Simulation summary

## Ca3V2O8(100) (C2/m) with a CsAuCl3(100) (I4/mmm) overlayer
r2SCAN+rVV10 results
interface separation energy: 0.466 J/m²
minimum interfacial distance: 2.77 angstrom
interfacial dipole energy: -0.280 eV